DFT results

Within ωB97X-D3(BJ), the gas-phase reaction Hf(CH3)2Cp2 + Si(OH)(CH3)(OSiH3)2 → Hf(OSi(CH3)(OSiH3)2)(CH3)Cp2 + CH4 (second reactant: a molecular model of a silanol beside a methyl; surface modeled: a low-k organosilicate) is found to have a newly formed Hf–O bond distance in product 1 of 1.98 Å, a Mayer's bond order for the new hafnium-oxygen bond in the first-listed product of 0.90, a Hirshfeld partial charge on the Hf atom of the first product of 0.58 e, a new H–C bond length in the second product of 1.10 Å and a H-C Mayer BO (bond formed, product 2) of 1.00.
diffusion of the O self-interstitial in bulk monoclinic ZrO2 (defect charge -2) was studied in PBEsol (remark: not checked against measurements; no finite-size charge correction), where its migration energy barrier equals 0.20 eV.
Within r²SCAN, interstitial H neighboring substitutional N (H_i–N_Si) in Si (silicon) (charge 0, C3v symmetry, local vibrational mode: the 2nd highest of 3, 2-fold degenerate) is found to have a fractional contribution of the defect's nitrogen atom to the kinetic energy of the mode of 0.77, a mode KE fraction on one Si at 1.83 Å from defect N (higher of 2 values) of 0.07, a fraction of the mode's kinetic energy on a Si atom 1.83 Å from the defect's N atom (smaller fraction of 2 such atoms) of 0.07 and a squared amplitude of the normalized mass-weighted eigenvector on a Si atom 1.84 Å from the defect N of 0.06.
a free-standing (100) film of 5 cation layers cut from body-centred tetragonal (P42/mnm) GaN (clean slab, indexed to a 5.5 × 5.5 × 3.2 Å bulk cell) was studied in r2SCAN+rVV10 (remark: not checked against measurements), where its mean QTAIM charge of the cations in cation plane 1 from the surface (top and bottom averaged) equals 1.59 e, its mean QTAIM charge of the cations in cation plane 2 from the surface (top and bottom averaged) equals 1.63 e and its mean QTAIM charge of the cations in cation plane 3 from the surface (top and bottom averaged) equals 1.63 e.
Within PBE0-D3(BJ)//ωB97X-D3(BJ), the gas-phase ion-pair formation e⁻ + SiCl2(NHtBu) → SiCl2⁻ + NHtBu⁺ (rearranged) + e⁻ (remark: not checked against measurements) is found to have a thermochemical onset at 0 K of 6.28 eV.
Within DD-PBE0 on HSE06 geometries, interstitial H neighboring Al at the Si position (H_i–Al_Si) in β-silicon nitride (charge -1, spin 1/2, about Cs symmetry, nucleus: N with 2 Si at 1.70 Å and 1 Al at 1.84 Å, 2.37 Å from the atom with the most spin) (remark: this charge is never the stable one; the sign means little, as η is near 1) is found to have a CQ(¹⁴N) of -1.58 MHz.
Within LAK with a full core hole on r2SCAN geometries, an O atom (neighbours Ga at 1.82 Å (which has 4 O), Zn at 1.88 Å (4 O), In at 2.13 Å (6 O)) in In-Ga-Zn oxide (amorphous, 2:1:2 metal atomic ratio) (defect-free, melt-quenched sample 2, broadened by 1 eV, energy scale aligned to the experimental peak of ZnO) (remark: such values missed their lab check; a learned potential made the glass) is found to have a rising-edge energy at 0.25 Mb in the O K-edge absorption spectrum of 532.30 eV, a centre of gravity of the oxygen K-edge X-ray absorption spectrum over 528–548 eV of 538.63 eV, an O K-edge XAS peak position (1st of 2 peaks) of 534.3 eV and an E_peak (O K-edge XAS, 2nd of 2 peaks) of 536.7 eV.
N interstitial at the (0001) I2 stacking fault in Ti (titanium) [P63/mmc] was studied in r²SCAN, where its d_min(N–X) at the minimum-energy site in the fault, X = any neighbouring atom equals 2.053 Å, its shortest bond length of N in the bulk-like region away from the fault equals 2.056 Å and its V_rel (far from the fault) equals 4.3 Å³.
AlH2Br on Al-terminated Al3Ta(110) was studied in RPBE//rev-vdW-DF2 (remark: the same calculation in rev-vdW-DF2 missed its lab check on binding energies), where its harmonic-oscillator adsorption free energy at 10 Pa, 200 °C equals -0.33 eV, its harmonic-oscillator adsorption free energy at 10 Pa, 300 °C equals -0.06 eV and its harmonic-oscillator adsorption free energy at 10 Pa, 400 °C equals 0.21 eV.
Within LAK on r2SCAN geometries, an O atom (bonded to 1 Ga and 2 Zn; 2.75 Å from the defect) at an O vacancy (charge +2; the missing O was bonded to 1 In and 3 Zn; nearest metals In at 2.1 Å, Zn at 2.3 Å, Zn at 2.5 Å, Zn at 2.8 Å and Ga at 3.4 Å) in In-Ga-Zn oxide (amorphous, 1:1:2 metal atomic ratio) (remark: such values missed their lab check; a learned potential made the glass) is found to have a ¹⁷O QCC (C_Q) of 4.45 MHz.
RuCp2 adsorbed on Ru(10-15) was studied in optB88-vdW//rev-vdW-DF2 (remark: the same calculation in rev-vdW-DF2 missed its lab check; some starts fell apart, so it may be short-lived), where its adsorption energy (negative values indicate binding) equals -3.31 eV and its E_form (ref. Ru(s), CH4(g), H2(g)) equals 8.67 eV.
A P atom (in PH2; bonded to 2 H, and to 2 Si of the surface) of reacted PH3 (split into PH2 (on Si) and H (on Si)) on bare, unpassivated NiSi(010) (space group No. 62, Pnma setting, b shortest) (θ = 0.89 nm⁻²) was studied in PBEsol ΔSCF on r2SCAN+rVV10 geometries (remark: not checked against measurements; the thin slab distorts; the surface is metastable, as it has a lower form; other products may be lower), where its ΔBE(P 2p3/2) vs. P bonded to 3 H in gas-phase PH3, after adding the work function Φ of the adsorbate-free surface equals -2.03 eV.
rutile TiO2 with 2 Ga for Ti and 1 O vacancy in 8 formula units (lowest arrangement found, (101) film clamped to the lattice of IrO2, space group P1) was studied in r2SCAN+rVV10 (remark: not checked against measurements; for one orientation of the dopants), where its ⟨Ga–X⟩ bond length equals 1.917 Å, its min. Ga bond length equals 1.870 Å, its effective coordination number of Ga equals 5, its maximum Ga displacement from the ideal position equals 0.36 Å, its ⟨Ti–X⟩ bond length equals 1.936 Å and its min. Ti bond length equals 1.747 Å.
the complexation equilibrium [Sr(H2O)9]²⁺ + H2PO4⁻ ⇌ [Sr(H2PO4)(H2O)7]⁺ + 2 H2O in water (ligand, in any protonation state: phosphate) was studied in r2SCAN-D4/SMD//B3LYP-D4 with 12 explicit outer waters (remark: the same calculation in ωB97M-V/SMD missed its lab check; the method's mean absolute error on like measurements is 1.9 log units), where its log10 K_assoc at T = 25 °C equals -0.8.
the gas-phase dissociative electron attachment e⁻ + InMe2(SiCl3) → InMe2⁻ + SiCl3 was studied in r2SCAN-D4//ωB97X-D3(BJ) (remark: not checked against measurements), where its thermochemical onset at 0 K equals 1.39 eV.
Off-center N_Si in HfSi2 (hafnium disilicide) [Cmcm] (4c Si position, closest atom Si at 2.58 Å) was studied in PBEsol + defect scattering theory (remark: not checked against measurements), where its Δρ0,avg/c in the dilute limit equals 55.6 μΩ cm per at.%.